DFT results

- AgCu2PS4 (space group Pmn21): HSE06 hybrid DFT calculated bandgap 2.57 eV